bare β-Si3N4 (10-10) surface, N atom (bonded to 2 H and C, and to Si of the surface) of intact adsorbed aniline, adsorbate coverage of 0.76 per nm²
functional: r²SCAN+rVV10
remark: at best metastable, as a reacted form is lower; a bond of the surface opens
length of the N–H bond: 1.02 angstrom
length of the N–C bond: 1.46 angstrom
N(adsorbate)-Si(surface) bond distance: 1.94 angstrom
height above the topmost non-hydrogen atom of the adsorbate-free surface: 2.1 angstrom